Calculated properties

Formula  Symmetry  System  Functional  Remark  Result
Co3Si  P6_3/mmc  [1-100] axis strained uniaxially by -1.5%  MACE-MPA-0 (machine-learned potential)  -  strain energy per atom 1.518 meV atom⁻¹; stress along the uniaxial loading direction (positive for tension) -3.047 GPa
Ag2GeS3  Cc  +3% biaxial strain in (001), no Poisson relaxation  PBEsol  -  strain energy per atom 15.58 meV atom⁻¹; mean in-plane stress σ∥ (positive = tensile) 3.814 GPa
Nb3TeI7  P3m1  uniaxial ε_[11-20] = +1.6%, ε⊥ = 0  PET-OMAD-S+D3(BJ) (machine-learned potential)  -  strain energy per atom 2.072 meV atom⁻¹; stress along the uniaxial loading direction (positive for tension) 1.395 GPa
TaAs2  C2/m  +1.5% uniaxial strain along [010]  SOGGA  -  strain energy per atom 2.443 meV atom⁻¹; stress along the uniaxial loading direction (positive for tension) 3.032 GPa
VSe  P6_3/mmc  biaxially strained by -1% in the (0001) plane  PET-OMat-S (machine-learned potential)  not the ground state  strain energy per atom 2.440 meV atom⁻¹; mean in-plane stress σ∥ (positive = tensile) -2.296 GPa
SnGe4Si7  P3m1  +1.5% biaxial strain in the (0001) plane  PBEsol  -  strain energy per atom 5.345 meV atom⁻¹; mean in-plane stress σ∥ (positive = tensile) 2.505 GPa
Na2H16SO12  P-1  biaxially strained by +0.75% in the (001) plane  r2SCAN+D3(BJ)  -  strain energy per atom 0.138 meV atom⁻¹; mean in-plane stress σ∥ (positive = tensile) 0.422 GPa
TiSrO3  I4/m  biaxially strained by -2% in the (001) plane  PET-OMAD-S (machine-learned potential)  -  strain energy per atom 3.348 meV atom⁻¹; mean in-plane stress σ∥ (positive = tensile) -2.078 GPa